Simulation summary

DFT-r2SCAN predicts that Ga3In2Zn2 (C2/m) has an elastic constant (C46) of 0.4 GPa.

DFT-r2SCAN gives Ag3ZrHf (P4/nmm) a magnetic moment of 0.00 μB per atom.